Calculated properties

Crystal  Symmetry  Case  Method  Remark  Result
Ru(acac) adsorbed on Al-terminated RuAl(100) precovered with 13.6 O per nm²  -  1.61 nm² cell, acac: acetylacetonate  rev-vdW-DF2  this method missed its lab check on clean surfaces; the surface itself rearranges; the layer rearranges into a lower form than its reference; an adsorbed atom has sunk below the surface; the layer has a lower arrangement that the search missed; the search may have missed a lower arrangement of the layer; may include a further rebuilding of the surface  reaction energy to form it from solid ruthenium and gaseous CH4, H2O and H2 3.73 eV
amorphous indium zinc oxide with an atomic In:Zn ratio of 2:1  -  Zn atom (bonded to 4 O; 3.77 Å from the defect) at an O vacancy holding one H (charge +1; as H on metal; the missing O was bonded to 4 In; nearest metals In at 2.1 Å, In at 2.2 Å, In at 2.4 Å, In at 2.8 Å and Zn at 3.7 Å)  LAK on r2SCAN geometries  such values missed their lab check; a learned potential made the glass; the structure isn't a minimum in HSE06  zinc-67 quadrupolar coupling C_Q 18.4 MHz
beta-gallia  C2/m  oxygen-site vacancy neighboring a calcium atom occupying a gallium lattice site, on the O site with 3 Ga neighbours at a mean 1.91 Å and the Ga site with 6 O neighbours at a mean 2.00 Å, net spin 0 μB at charge +1 and 1 μB at charge 0  HISS  one charge is never the lowest (negative U); one vibration describes it poorly; the host also self-traps holes; from an extrapolated curve; such barriers missed their lab check, and real ones can be far lower  nonradiative hole capture barrier in the Marcus approximation, charge state 0 before capture 0.34 eV
beta-Si3N4 (10-10) (clean surface)  -  B atom (bonded to 3 Cl, and to N of the surface) of intact adsorbed BCl3, coverage 0.76 per nm²  HSE06 ΔSCF on r2SCAN+rVV10 geometries  not checked against measurements; at best metastable, as a reacted form is lower; a bond of the surface opens; less sure, as electrons probably drifted into a level that the hole pulls down  B 1s chemical shift referenced to the boron atom bonded to 3 Cl in the free BCl3 molecule 0.26 eV